Computed values

When IrTi2V2 [I4/mmm, tetragonal] is calculated with r²SCAN, the mean atoms-in-molecules (AIM) charge on Ti is 1.18 e, the mean atoms-in-molecules (AIM) charge on V is -0.24 e and the mean atoms-in-molecules (AIM) charge on Ir is -1.87 e.